rev-vdW-DF2 predicts that CCHCHCHC* dissociation into CHCHCHC* and C* on Ru(0001) with 9.8 preadsorbed O atoms per nm² (supercell area of 1.02 nm²) (remark: the barrier may be too low, as DFT didn't follow the whole path) has a dTS(C–C) of the breaking bond of 2.42 Å, a modulus of the imaginary harmonic frequency of the transition structure on a rigid slab of 162 cm⁻¹, a total net Bader charge of the adsorbed species in the TS geometry of -0.84 e and a ΔZPE‡ (forward) of -0.05 eV.